| formula | system | method | remark | result |
|---|---|---|---|---|
| interstitial O near the Si₂N₂O/Si(001) interface | 2.6 Å into amorphous Si₂N₂O from interface 2, bonded to 3 Si at charge 0 and to 3 Si at charge -2, EF at the Si VBM, O₂ molecule reference | DFT-HSE06 | one site in one model; not checked against measurements | formation energy, charge state 0 -2.84 eV; formation energy, charge state -2 0.77 eV |
| Si vacancy near the interface of an Al₂O₃ layer on 4H-SiC(0001) | 5.9 Å into the 4H-SiC from interface 1, the Si face, (0001), of 4H-SiC against Al2O3, at a site bonded to 4 C, Fermi level at the VBM of 4H-SiC, against Si | DFT-r2SCAN | one site in one model; the defect moves or rebonds away from this site; not checked against measurements | formation energy, charge state +2 4.76 eV; formation energy, charge state +1 5.72 eV; formation energy, charge state 0 7.38 eV |
| interstitial oxygen in amorphous indium gallium oxide (In:Ga = 1:5) | site hosting a peroxo group at defect charge 0, each O bound to two Ga (1.97, 2.01 Å for one and 1.92, 2.02 Å for the other), Fermi level at the bottom of the conduction band, with respect to 1/2 O₂ | HSE06 (relaxed in HSE06) | a learned potential made the glass; not checked against measurements, and a related check on crystals missed; one site in one model; includes a lasting rearrangement of the glass | formation energy of the defect in the -2 charge state -1.97 eV |
| CH₃CHI adsorbed on (CH₃)₃CN-precovered Mo(110) with 2.9 (CH₃)₃CN per nm² | lateral cell area: 1.75 nm² | optB88-vdW//rev-vdW-DF2 | the same calculation in rev-vdW-DF2 missed its lab check on clean surfaces | ΔEf (vs. CH₄(g), HI(g), H₂(g)) 2.34 eV |
| CCF₂ adsorbed on the Ir (100) facet | - | RPBE//rev-vdW-DF2 | the same calculation in rev-vdW-DF2 missed its lab check | ΔEf (vs. CH₄(g), HF(g), H₂(g)) 3.87 eV |
| single oxygen vacancy near the interface between (100)-oriented orthorhombic Hf₀.₅Zr₀.₅O₂ and the amorphous Al₂O₃ beneath it | 1.3 Å into the amorphous Al2O3 from interface 1, at a site bonded to 3 Al, Fermi level at the VBM of orthorhombic Hf0.5Zr0.5O2, against O2 molecules | HISS | one site in one model; not checked against measurements | formation energy, charge state +1 2.90 eV; formation energy, charge state 0 6.92 eV |
| AlH(N(CH₃)₂)* on Al-terminated Ni₂Al₃(101̄1) | - | RPBE//rev-vdW-DF2 | the same calculation in rev-vdW-DF2 missed its lab check | formation energy taking Al(s), CH₄(g), NH₃(g) and H₂(g) as the reference states 1.39 eV |
| near-interface hydrogen interstitial in a-HfO₂/ML-WS₂ | 0.4 Å into the monolayer WS2 from interface 2, bonded to 1 O at charge +1, bonded to 1 Hf at charge -1, Fermi level at the VBM of monolayer WS2, against H2 molecules | HISS | one site in one model; not checked against measurements | formation energy, charge state +1 -2.53 eV; formation energy, charge state 0 1.90 eV; formation energy, charge state -1 3.27 eV |
| Rh(PF₃) adsorbate on the RhAl(110) slab with mixed Al–Rh termination and a pre-existing Al adlayer of 11.9 atoms/nm² | lateral cell area: 1.01 nm² | optB88-vdW//rev-vdW-DF2 | the same calculation in rev-vdW-DF2 missed its lab check on clean surfaces | formation energy taking Rh(s), HF(g), PH₃(g) and H₂(g) as the reference states -4.41 eV; shift in adsorption energy vs. the clean surface (positive if weaker) -2.02 eV |
| Ga vacancy near the interface of coherently strained Al₀.₅Ga₀.₅N on GaN(0001) | 6.2 Å into GaN from interface 1, Ga-face (0001) GaN against Al₀.₅Ga₀.₅N, site bonded to 4 N, EF at the GaN VBM, μ_Ga from α-Ga | HISS | one site in one model; a broken-symmetry spin state; a hybrid's energy for a metal is a doubtful reference; not checked against measurements | formation energy, charge state +1 6.70 eV |
| a Se vacancy near the interface of amorphous Al2O3 on monolayer WSe2 | 1.5 Å into the monolayer WSe2 from interface 2, at a site bonded to 3 W, Fermi level at the VBM of monolayer WSe2, against trigonal Se | r²SCAN+rVV10 | one site in one model; not converged with the cell's size; not checked against measurements | formation energy, charge state -2 5.64 eV |
| a-Al₂O₃/a-SiO₂ interface with a nearby oxygen vacancy | a-SiO₂ side, 4.7 Å from interface 1, site with 2 Si nearest neighbors, Fermi level at the valence band maximum of a-Al₂O₃, O₂ molecule reference | DFT-HSE06 | one site in one model; its rebonding leaves an atom further out short of a bond; not checked against measurements | formation energy, charge state +2 0.85 eV |
| a-Y₂O₃/a-SiO₂ interface with a nearby oxygen vacancy | a-SiO₂ side, 3.0 Å from interface 1, site with 2 Si nearest neighbors, Fermi level at the valence band maximum of a-Y₂O₃, O₂ molecule reference | HISS | one site in one model; not checked against measurements | formation energy, charge state +1 4.04 eV; formation energy, charge state 0 5.04 eV |
| Ir(CH2CHCH) adsorbed on Al/Ir-terminated IrAl(110) precovered with 5.9 Al(CH3) per nm² | 1.02 nm² cell | RPBE//rev-vdW-DF2 | the same calculation in rev-vdW-DF2 missed its lab check on clean surfaces; the layer rearranges into a higher form than its reference, and a lower one may exist; an adsorbed state may be short-lived | formation energy referenced to solid Ir and gas-phase CH₄ and H₂ 4.42 eV; shift in adsorption energy vs. the clean surface (positive if weaker) 0.10 eV |
| SiBr₂CH₃ on ZrSi₂(021) (axes c < a < b), Si termination | - | r²SCAN+rVV10//rev-vdW-DF2 | the same calculation in rev-vdW-DF2 missed its lab check | formation energy relative to CH₄(g), SiH₄(g), HBr(g) and H₂(g) -2.81 eV |
| interstitial oxygen near the 4H-SiC(11̄00)/SiO₂ interface | 5.5 Å into the 4H-SiC from interface 2, bonded to 1 C + 1 Si at charge 0, bonded to 4 Si at charge -2, Fermi level at the VBM of 4H-SiC, against O2 molecules | HISS | one site in one model; not checked against measurements | formation energy, charge state 0 1.05 eV; formation energy, charge state -1 5.04 eV |
| interstitial O in amorphous Ga2O3 | mean over 4 sites with 4 Ga around the defect's anion, Fermi level at the conduction band minimum, against ½O2 | DFT-HSE06 | a learned potential made the glass; not checked against measurements, and a related check on crystals missed | formation energy of the defect in the -2 charge state -2.17 eV |
| SiBrCH₃ on the Mo/Si-terminated (110) surface of tetragonal MoSi₂ | - | rev-vdW-DF2 | this method missed its lab check; some starts fell apart, so it may be short-lived | formation energy relative to CH₄(g), SiH₄(g), HBr(g) and H₂(g) -1.63 eV |
| SiH₃ adsorbed on a silicon-terminated Mo₃Si(110) slab precovered with 17.7 molybdenum atoms per nm² | lateral cell area: 1.35 nm² | optB88-vdW//rev-vdW-DF2 | the same calculation in rev-vdW-DF2 missed its lab check on clean surfaces; an adsorbed state may be short-lived | reaction energy of formation from gaseous SiH₄ and gaseous H₂ -1.19 eV; shift in adsorption energy vs. the clean surface (positive if weaker) -0.20 eV |
| CCHCHCHO adsorbed on the Pt (111) facet | - | optB88-vdW//rev-vdW-DF2 | the same calculation in rev-vdW-DF2 missed its lab check | ΔEf (vs. CH₄(g), H₂O(g), H₂(g)) 4.77 eV |
| SiHC(CH₃)(NCH₃)₂ adsorbed on the Ni (111) facet | - | rev-vdW-DF2 | this method missed its lab check; some starts fell apart, so it may be short-lived | formation energy relative to CH₄(g), NH₃(g), SiH₄(g) and H₂(g) 3.48 eV |
| an O vacancy near the interface of HfO2 on GaN(0001) | 3.0 Å into the amorphous HfO2 from interface 1, the Ga face, (0001), of GaN against HfO2, at a site bonded to 3 Hf, Fermi level at the VBM of GaN, against O2 molecules | DFT-r2SCAN | one site in one model; the defect moves or rebonds away from this site; a lower structure may be missing; not checked against measurements | formation energy, charge state +2 -0.60 eV |
| F on O's site in amorphous In-Ga-Zn oxide (In:Ga:Zn = 1:3:2) | mean over sites, Fermi level at the conduction band minimum, against ½F2 and ½O2 | DFT-HSE06 | a learned potential made the glass; not checked against measurements | formation energy of the defect in the +1 charge state -0.28 eV |
| atomic N adsorbed on Al/Co-terminated CoAl(110) precovered with 5.5 Al(CH₃) per nm² | lateral cell area: 0.91 nm² | RPBE//rev-vdW-DF2 | the same calculation in rev-vdW-DF2 missed its lab check on clean surfaces | reaction energy of formation from gaseous NH₃ and gaseous H₂ 0.95 eV; shift in adsorption energy vs. the clean surface (positive if weaker) 0.34 eV |
| N vacancy near the interface of a SiO₂ layer on the polar faces of Al₀.₂₅Ga₀.₇₅N | 3.2 Å into the Al0.25Ga0.75N from interface 2, the N face, (000-1), of Al0.25Ga0.75N against SiO2, at a site bonded to 2 Al + 2 Ga, Fermi level at the VBM of Al0.25Ga0.75N, against N2 molecules | DFT-HSE06 | one site in one model; not checked against measurements | formation energy, charge state -1 8.10 eV |
| O_ad on the Hf/N-terminated (100) facet of HfN | - | r²SCAN+rVV10//rev-vdW-DF2 | the same calculation in rev-vdW-DF2 missed its lab check | reaction energy of formation from gaseous H₂O and gaseous H₂ -1.44 eV |
| EtCp adsorbed on Al/Ru-terminated RuAl(110) | - | rev-vdW-DF2 | this method missed its lab check | reaction energy of formation from gaseous CH₄ and gaseous H₂ 5.19 eV |
| interstitial O near the interface of amorphous Al2O3 on bixbyite In2O3(001) | 0.4 Å into the amorphous Al2O3 from interface 2, bonded to 2 Al + 1 In at charge +2, bonded to 4 Al at charge -2, Fermi level at the VBM of bixbyite In2O3, against O2 molecules | HISS | one site in one model; the defect moves or rebonds away from this site; not checked against measurements | formation energy, charge state 0 1.25 eV |
| CH2 adsorbed on Ru(0001) precovered with 1.9 (Cp) per nm² | 1.59 nm² cell | r²SCAN+rVV10//rev-vdW-DF2 | the same calculation in rev-vdW-DF2 missed its lab check on clean surfaces | reaction energy of formation from gaseous CH₄ and gaseous H₂ 0.48 eV |
| SiH₃SiH₂SiH₂ adsorbed on a silicon-terminated NiSi₂(111) slab precovered with 8.7 chlorine atoms per nm² | lateral cell area: 1.15 nm² | r²SCAN+rVV10//rev-vdW-DF2 | the same calculation in rev-vdW-DF2 missed its lab check on clean surfaces; the surface itself rearranges; the layer rearranges into a higher form than its reference, and a lower one may exist | reaction energy of formation from gaseous SiH₄ and gaseous H₂ 0.67 eV |
| In interstitial near the amorphous HfO₂/amorphous InGaZn₄O₇ interface | 6.0 Å into the amorphous HfO2 from interface 1, bonded to 6 O at charge +3, bonded to 1 Hf + 3 O at charge +1, Fermi level at the VBM of amorphous InGaZn4O7, against tetragonal In | DFT-HSE06 | one site in one model; not converged with the cell's size; a hybrid's energy for a metal is a doubtful reference; not checked against measurements | formation energy, charge state +2 -3.69 eV |
| interstitial Cl in amorphous In-Ga oxide (In:Ga = 3:1) | at a site where it rests at charge -1 as a chloride ion, with Cl bonded to In at 2.63 Å, In at 2.63 Å, In at 2.75 Å, In at 2.85 Å, Fermi level at the conduction band minimum, against ½Cl2 | DFT-r2SCAN | a learned potential made the glass; not checked against measurements; one site in one model; includes a lasting rearrangement of the glass | formation energy of the defect in the -1 charge state -0.12 eV |